First-principles data

Q: What does r2SCAN+rVV10 give for the etch step (*C)3Si• + CH2F2(g) → (*C)3SiF + CH2F(g) (the dangling bond taking F from CH2F2) on H-terminated 4H-SiC(0001) (one H per surface Si atom) (0.98 nm² slab model) (remark: on the hexagonally stacked one of this polytype's two terraces)?
A: The ZPE correction to the activation energy from the adsorbed state is -0.08 eV, the zero-point energy correction to the TS energy with respect to the isolated reactants is -0.06 eV, the ΔZPE for reactant adsorption is 0.02 eV and the zero-point vibrational energy (ZPVE) correction to the reaction energy, with reactants and products at infinite separation is -0.13 eV.

Q: What does rev-vdW-DF2 give for CH3 adsorbed on Al-terminated Al3Ta(110) precovered with 8.6 CH3 per nm² (lateral cell area: 1.4 nm²) (remark: the layer has a lower arrangement that the search missed)?
A: The closest C(ads)–Al(surf) contact is 2.02 angstrom and the longest C–H bond in the adsorbed species is 1.10 angstrom.

Q: What does DD-PBE0 on HSE06 geometries give for a complex of substitutional arsenic on the nitrogen site and substitutional manganese on the gallium site in gallium mononitride (q = -1, S = 5/2, approximately C_3v symmetry)?
A: The total arsenic spin population is 0.06 electrons, the total gallium spin population is 0.17 electrons, the total manganese spin population is 4.41 electrons and the total nitrogen spin population is 0.36 electrons.

Q: What does HSE06 on r2SCAN+rVV10 geometries give for cubic rocksalt (B1) Zn0.67Mg0.33O doped with zirconium on 2.08% of the cation sites, charge-balanced by vacancies on 2.08% of the cation sites (fully relaxed, single Zn30Mg16ZrO48 SQS) (remark: not checked against measurements)?
A: The valence band top measured from that of the wurtzite phase, using anion alignment is 0.09 eV and the CBO with respect to the wurtzite phase (anion-aligned, positive if higher than in wurtzite) is 0.58 eV.

Q: What does r2SCAN+rVV10 give for the reaction Mn* + Cl* + H(Me2amd)(g) → Mn(Me2amd)* + HCl(g) (Me2amd = N,N'-dimethylacetamidinate) at a top Mn atom (originally bonded to 5 Cl) on (10-14) MnCl2 (A = 1.58 nm² per surface cell) (remark: not checked against measurements)?
A: The ligand uptake energy (negative = exothermic) is 0.45 eV.

Task: estimate the RPBE result for diffusive transport of oxygen along the Σ3[1-10](112) symmetric tilt GB in iridium (fcc) (remark: the same calculation in r2SCAN missed its lab check).
Answer: E_m of interstitial O along [1-10] 1.01 eV and E_m of interstitial O along [11-1] 1.66 eV

Task: estimate the optB88-vdW//rev-vdW-DF2 result for bond scission in Mo(CO)5* to give Mo(CO)4* and CO* on a β-Mo2N(001) slab terminated by Mo and N atoms (remark: this method puts whole depositions too far uphill; a bond is so stretched that an adsorbate may be little more than its pieces; a ligand is bound by another atom than usual).
Answer: ΔE of reaction with adsorbates at infinite separation 0.00 eV

Task: estimate the LAK on r2SCAN geometries result for an O atom (bonded to 4 In; 3.72 Å from the defect) at an O vacancy (charge +2; the missing O was bonded to 1 In, 1 Ga and 1 Zn; nearest metals Zn at 1.8 Å, Ga at 2.0 Å, In at 2.6 Å, In at 3.3 Å and In at 3.4 Å) in non-crystalline In–Ga–Zn oxide with [In]:[Ga]:[Zn] = 3:1:2 (remark: such values missed their lab check; a learned potential made the glass; the structure isn't a minimum in HSE06).
Answer: C_Q(¹⁷O) 4.73 MHz

Task: estimate the r2SCAN ΔSCF result for a Zn atom (neighbours O at 1.92, 2.12, 2.23 and 2.32 Å; H at 1.66 Å; nearest metal Ga at 2.90 Å; 1.66 Å from the defect) at interstitial H (charge -1; as H on metal; nearest metals Zn at 1.7 Å, Ga at 1.7 Å, Ga at 3.2 Å, Ga at 3.3 Å and Ga at 3.4 Å) in a-Ga-Zn-O (cation ratio Ga:Zn = 2:1) (remark: not checked against measurements; a learned potential made the glass; usually not the lowest form at this charge; includes a lasting rearrangement of the glass; without the cell's charged background, about 0.2 eV higher per unit of positive charge).
Answer: core-electron binding energy shift ΔCEBE of Zn 2p from the Zn mean in the defect-free film 0.44 eV

Task: estimate the TASK on r2SCAN geometries result for Ge-doped InN (P63mc, 1.39% of In sites substituted, 4.5×10²⁰ cm⁻³) (without spin-orbit coupling, periodic arrangement of neutral dopant atoms, undoped bulk r2SCAN cell dimensions) (remark: not checked against measurements).
Answer: doping-induced valence band edge shift (aligned at the host cores) -0.024 eV, fraction of spectral weight preserved at the valence band edge 98 %, proportion of the VBM wavefunction residing on Ge 0.1 %, doping-induced conduction band edge shift (aligned at the host cores) -0.051 eV, remaining spectral weight at the bottom of the conduction band 99 % and Ge share of the CB edge 0.7 %

Q: What does r2SCAN give for the 11 O atoms (those within 4 Å of the defect) at an O vacancy (charge 0; the missing O was bonded to 1 Ga and 3 Zn; nearest metals Ga at 1.4 Å, Zn at 1.7 Å, Zn at 2.0 Å, Zn at 2.3 Å and Zn at 3.4 Å) in amorphous Ga-Zn oxide (Ga:Zn = 1:5) (remark: not checked against measurements; a learned potential made the glass)?
A: The mean O 1s ΔBE (initial state, same atoms, defective minus defect-free) is 0.14 eV.

Q: What does ωB97M-V/SMD//B3LYP-D4 with 12 explicit outer waters give for the aqueous [Rh(C2H3N3)(OH)(H2O)4]²⁺ ion (octahedral, singlet, ligand bound by 1 ring N, protonated at ring N; ligand, in any protonation state: 1,2,4-triazole)?
A: The total IAO charge on the outer water molecules is 0.50 e.

Task: estimate the PBEsol result for W randomly substituted for Ru in elemental ruthenium (#194) (c = 6.2/100 per lattice site).
Answer: Fermi-level DOS per atom 0.78 states/(eV atom)

Task: estimate the HSE06 ΔSCF result for a Si atom (bonded to 2 Si at 2.35 to 2.59 Å and 2 Ge at 2.38 to 2.49 Å; 2.1 Å from the defect's centre; 3.5 Å into the Si0.5Ge0.5 from the interface) at a Ge vacancy (charge -2; 2.1 Å into the Si0.5Ge0.5 from the interface) in a stack of coherent epitaxial Si0.5Ge0.5 film on Si(001) (remark: atoms' shifts narrowly missed their lab check; one small model of the interface; the frozen core made Si's shifts 12% too large in test molecules).
Answer: Si 2p core-level shift relative to the same atom in the defect-free structure -0.71 eV

Q: What does ωB97M-V/C-PCM//B3LYP-D4 give for the aqueous oxidation of the Si-H bond of Si(CH3)3-H (a cluster model of hydrogen-rich SiC or SiCO) by peracetic acid (3 further explicit waters, etchant at 1 mol/L, one-step oxidation) (remark: this method missed its lab check; probably too high, as this functional overestimates saddles with a long O-O bond)?
A: The transition-state free energy at 25 °C referenced to infinitely separated reactants (Si–O and H–O bonds formed, Si–H and O–O bonds broken, 2 H transferred) is 135.4 kJ mol⁻¹.

Q: What does PBEsol ΔSCF on r2SCAN+rVV10 geometries give for a surface Al atom (bonded to F and 3 N; 1.7 Å below the adsorbate-free surface's top heavy atom; one of 3 alike) beside intact adsorbed AlMe3 on AlN (0001) face with adsorbed fluorine (F/top-layer Al atomic ratio = 0.75) (θ = 1.00 nm⁻²) (remark: its lab check passed, but had no case like this; the slab has an unscreened polarization field; the slab's own field lowers the top's lines by roughly 0.55 eV against the substrate's; a bond of the surface opens)?
A: The aluminum 2p3/2 core-electron binding energy shift (ΔCEBE) from the same level in the substrate is -0.31 eV.